Simulation summary

formula  case  method  remark  electron affinity [eV]
BiGaGeSe4  atomically thin sheet  DFT-PBE  -  4.74
ClScTe  atomically thin sheet, +3% biaxial strain in its plane  DFT (r2SCAN)  doubtful  3.63
Se2Sn  atomically thin sheet, +3% biaxial strain in its plane  DFT-PBE  -  5.40
WTe2  sheet, -3% uniaxial strain along a shortest lattice vector  DFT-PBE  -  3.45
As4I3P3  atomically thin sheet, +1% biaxial strain in its plane  DFT (r2SCAN)  doubtful  5.26
Bi2SeTe2  atomically thin sheet  DFT-PBE  doubtful  4.91
BiPSe2Te  atomically thin sheet  rev-vdW-DF2  doubtful  4.78
HfSSe  sheet  hybrid DFT (HSE06)  doubtful  4.72